Calculated properties

Within PBEsol, the point defect v_Pt× (site 1 of 2) in NpPt3 (space group #194) (periodic cell with 32 atoms) is found to have a DOS within ~0.4 eV of E_F of 1.982 states/eV per atom, a degree of spin polarisation around E_F of 91.45 %, a total magnetization of the cell of 25.08 μB and a highest spin moment of any atom of 3.001 μB.